Computed values

HSE12s run on cubic perovskite NbBaO3 finished: electronic DOS in a window of about ±0.4 eV centered on the Fermi energy = 0.218 states/eV per atom
r²SCAN run on Al12Ru(001) slab (space group Im-3), 7.5 Å slab finished: average nearest-neighbour interatomic distance = 2.637 Å, separation of the film's two opposite outermost atomic planes = 6.241 Å, shortest nearest-neighbor distance = 2.562 Å
HSE run on In2Au3Pd (space group C2/m) (remark: doubtful: it includes the strain energy of another functional's geometry) finished: ΔEf = -0.26 eV per atom
r²SCAN run on SrCaSn2Te4 (space group P2/m), Bi substituting for Sn (site 1 of 2), 1 in 8 finished: substitutional energy = 1.28 eV
LC-ωPBE run on Al3GaSbPAs2 (space group Amm2) finished: bulk elastic modulus = 86 GPa
MS-B86bl run on ScTiCu4In2 (space group P4/mmm), neutral In vacancy (site 1 of 2), 32-atom cell finished: electronic DOS in a window of about ±0.4 eV centered on the Fermi energy = 0.416 states/eV per atom
r²SCAN run on Al8P5BiAs2 (space group Pm) finished: ΔEf = -0.58 eV per atom
r²SCAN run on ordered In0.8Al0.2Sb (space group I-4), Ti substitutional on Al, 1 out of 4 (remark: doubtful) finished: substitutional energy = 0.73 eV
r²SCAN+SOC run on ZrHf2Mg(110) slab (space group P4mm), 10.9 Å slab finished: electronic DOS in a window of about ±0.2 eV centered on the Fermi energy = 1.099 states/eV per atom
GGA-PBEsol run on Ag2SrTe2(10-11) slab (space group P-3m1), 7.1 Å slab finished: electron affinity χ = 3.26 eV
GGA-PBEsol run on Sn2Au3Ca2 (space group C2/m), neutral Ca-site vacancy (next to 6 Au, 2 Ca and 6 Sn), vs. pure elements, 42 atoms/cell finished: energy of formation = 3.01 eV
TM run on BiAgSr2(110) slab (space group Fm-3m), 11.2 Å slab finished: electron affinity χ = 2.92 eV